Simulation summary

DFT-r2SCAN run on SrCu₂O₃ in Cmmm, neutral vacant O site (VO), site 4j at 0 0.17 0.5, O-rich finished: defect formation energy = 2.63 eV